Ba3Ge2Si2 (Immm), As substituting for Si, 1 in 10
functional: hybrid DFT (HSE06)
electronic density of states near the Fermi level (within about 0.4 eV): 0.407 states/eV per atom

CGaTi₃ (#65), neutral C monovacancy (V_{C}), supercell of 30 atoms
functional: hybrid DFT (HSE06)
electronic density of states near the Fermi level (within about 0.4 eV): 0.530 states/eV per atom

CuAl2Se4 (P-42m), neutral Al vacancy, 28-atom cell
functional: HSE12s
remark: doubtful: the average over energy may be far from the value at the Fermi level itself, and can even change the other way
electronic density of states near the Fermi level (within about 0.4 eV): 0.375 states/eV per atom

Y8C3NSe4 (R-3m)
functional: DFT (r2SCAN)
electronic density of states near the Fermi level (within about 0.4 eV): 0.167 states/eV per atom

AgLa₄Pt₃ (#25)
functional: r2SCAN+rVV10
electronic density of states near the Fermi level (within about 0.4 eV): 0.769 states/eV per atom

Ga₆PSb₅ (#6), substitutional Ge on the Ga site (Ge_{Ga}) (site 2 of 6), 1 in every 12 substituted
functional: DFT (PBEsol)
electronic density of states near the Fermi level (within about 0.4 eV): 0.095 states/eV per atom

CSi₅Sn₂ (#6), substitutional As on the C site (As_{C}), 1 in every 4 substituted
functional: HSEsol
electronic density of states near the Fermi level (within about 0.4 eV): 0.146 states/eV per atom

CuInMg₄ (#15), substitutional Li on the Mg site (Li_{Mg}) (13-fold site), 1 in every 16 substituted
functional: DFT (PBEsol)
electronic density of states near the Fermi level (within about 0.4 eV): 0.362 states/eV per atom